Computed values

## cubic ScZrRuPt (F-43m)
r2SCAN results
mass per unit volume: 10.27 g/cm^3
average nearest-neighbour interatomic distance: 2.832 Å
lattice parameter a: 6.540 Å
mean distance between the platinum site and the 8 closest atoms: 2.832 Å

## orthorhombic BaSrBr2I2 (Imma)
r2SCAN results
mass per unit volume: 4.754 g/cm^3
average nearest-neighbour interatomic distance: 3.279 Å
lattice parameter a: 7.202 Å
lattice constant b: 7.234 Å
lattice parameter c: 17.12 Å
average distance from Ba to its 9 nearest neighbors: 3.519 Å

## CsK2Au3Bi2 (R-3m)
r2SCAN results
mass per unit volume: 7.621 g/cm^3
average nearest-neighbour interatomic distance: 3.093 Å
lattice parameter a: 6.423 Å
lattice parameter c: 22.32 Å
mean distance between the potassium site and the 14 closest atoms: 3.770 Å

## AuGaS2 (R-3m)
r2SCAN results
mass per unit volume: 6.811 g/cm^3
average nearest-neighbour interatomic distance: 2.331 Å
lattice parameter a: 3.605 Å
lattice parameter c: 21.50 Å
mean distance between the gallium site and the 6 closest atoms: 2.450 Å

## rhombohedral Pt3STe5 (R3)
r2SCAN+D3(BJ) results
mass per unit volume: 9.700 g/cm^3
average nearest-neighbour interatomic distance: 2.592 Å
lattice parameter a: 6.851 Å
lattice parameter c: 15.86 Å
average distance from Te to its 3 nearest neighbors: 2.684 Å

## ScFe (Pm-3m)
r2SCAN results
mass per unit volume: 4.915 g/cm^3
average nearest-neighbour interatomic distance: 2.807 Å
lattice parameter a: 3.241 Å
mean distance between the iron site and the 8 closest atoms: 2.807 Å

## V3S2 (I4/mmm)
r2SCAN+rVV10 results
mass per unit volume: 4.932 g/cm^3
average nearest-neighbour interatomic distance: 2.402 Å
lattice parameter a: 3.082 Å
lattice parameter c: 15.38 Å
average V-site bond length (first coordination sphere): 2.539 Å

## tetragonal NaInS2 (I-42d)
r2SCAN results
mass per unit volume: 3.163 g/cm^3
average nearest-neighbour interatomic distance: 2.546 Å
lattice parameter a: 6.473 Å
lattice parameter c: 10.12 Å
mean distance between the sodium site and the 4 closest atoms: 2.774 Å

## rhombohedral Y3Sc2In2N7 (R-3m)
r2SCAN results
mass per unit volume: 6.189 g/cm^3
average nearest-neighbour interatomic distance: 2.347 Å
lattice parameter a: 3.354 Å
lattice parameter c: 56.52 Å
mean distance between the indium site and the 6 closest atoms: 2.355 Å

## orthorhombic Pt4AgTiCu4 (Pmmm)
r2SCAN results
mass per unit volume: 14.11 g/cm^3
average nearest-neighbour interatomic distance: 2.654 Å
lattice parameter a: 2.820 Å
lattice constant b: 3.572 Å
lattice parameter c: 13.90 Å
average distance from Cu to its 12 nearest neighbors: 2.706 Å

## tetragonal RbK3S2 (P-4m2)
r2SCAN results
mass per unit volume: 2.095 g/cm^3
average nearest-neighbour interatomic distance: 3.240 Å
lattice parameter a: 5.308 Å
lattice parameter c: 7.506 Å
mean distance between the sulfur site and the 8 closest atoms: 3.251 Å

## trigonal KIrS2 (P-3m1)
r2SCAN results
mass per unit volume: 6.032 g/cm^3
average nearest-neighbour interatomic distance: 2.597 Å
lattice parameter a: 3.684 Å
lattice parameter c: 6.922 Å
mean distance between the sulfur site and the 3 closest atoms: 2.413 Å

## orthorhombic Ti2CuAl (Amm2)
r2SCAN results
mass per unit volume: 4.994 g/cm^3
average nearest-neighbour interatomic distance: 2.558 Å
lattice parameter a: 3.994 Å
lattice constant b: 2.992 Å
lattice parameter c: 10.37 Å
mean distance between the titanium site and the 13 closest atoms: 2.865 Å

## rhombohedral LuHI (R-3m)
r2SCAN+D3(BJ) results
mass per unit volume: 7.765 g/cm^3
average nearest-neighbour interatomic distance: 2.408 Å
lattice parameter a: 3.832 Å
lattice parameter c: 30.56 Å
mean distance between the iodine site and the 6 closest atoms: 3.158 Å

## CoPtCu (Imm2)
PBEsol results
mass per unit volume: 14.12 g/cm^3
average nearest-neighbour interatomic distance: 2.561 Å
lattice parameter a: 2.664 Å
lattice constant b: 3.610 Å
lattice parameter c: 7.768 Å
mean distance between the copper site and the 12 closest atoms: 2.602 Å

## tetragonal LaMg2Si2 (I4/mmm)
r2SCAN results
mass per unit volume: 3.746 g/cm^3
average nearest-neighbour interatomic distance: 2.718 Å
lattice parameter a: 4.339 Å
lattice parameter c: 11.47 Å
mean distance between the lanthanum site and the 16 closest atoms: 3.447 Å

## trigonal Ag2CuAl6 (P-3m1)
r2SCAN results
mass per unit volume: 4.651 g/cm^3
average nearest-neighbour interatomic distance: 2.531 Å
lattice parameter a: 4.201 Å
lattice parameter c: 10.31 Å
mean distance between the silver site and the 8 closest atoms: 2.606 Å

## monoclinic MnPt2Ni2 (C2/m)
r2SCAN results
remark: not the ground state
mass per unit volume: 14.03 g/cm^3
average nearest-neighbour interatomic distance: 2.607 Å
lattice parameter a: 8.315 Å
lattice constant b: 3.787 Å
lattice parameter c: 5.910 Å
β angle of the conventional unit cell: 134.3 deg

## HfPbO4 (I41/a)
r2SCAN results
mass per unit volume: 10.36 g/cm^3
average nearest-neighbour interatomic distance: 2.093 Å
lattice parameter a: 5.195 Å
lattice parameter c: 10.69 Å
average distance from Pb to its 6 nearest neighbors: 2.279 Å

## cubic Rb3SO4F (P-43m)
HSE06 results
mass per unit volume: 3.390 g/cm^3
average nearest-neighbour interatomic distance: 2.078 Å
lattice parameter a: 5.667 Å
mean distance between the rubidium site and the 6 closest atoms: 2.898 Å

## tetragonal EuCa3Zn2 (P4mm)
PBEsol results
mass per unit volume: 3.840 g/cm^3
average nearest-neighbour interatomic distance: 3.127 Å
lattice parameter a: 3.660 Å
lattice parameter c: 13.01 Å
mean distance between the europium site and the 13 closest atoms: 3.575 Å

## Ti6In2O (P4/mmm)
PBEsol results
mass per unit volume: 6.290 g/cm^3
average nearest-neighbour interatomic distance: 2.445 Å
lattice parameter a: 4.144 Å
lattice parameter c: 8.189 Å
mean distance between the oxygen site and the 6 closest atoms: 2.097 Å

## FeSi (Pm-3m), +3% biaxial strain in the (001) plane
r2SCAN results
mass per unit volume: 6.582 g/cm^3
average nearest-neighbour interatomic distance: 2.397 Å
shortest center-to-vertex distance in the Si coordination polyhedron: 2.397 Å
distance from Si to its farthest first-shell neighbor: 2.397 Å
out-of-plane strain ε_⊥ for the (001) orientation: -1.511 %
measured: unstrained FeSi (P213): density 6.162 g/cm³ (X-ray)

## tetragonal Sr2Ca2Ru4Si3Ge (I4mm)
r2SCAN results
mass per unit volume: 5.244 g/cm^3
average nearest-neighbour interatomic distance: 2.631 Å
lattice parameter a: 6.072 Å
lattice parameter c: 14.03 Å
average distance from Ge to its 4 nearest neighbors: 2.501 Å
average distance from Si to its 4 nearest neighbors: 2.393 Å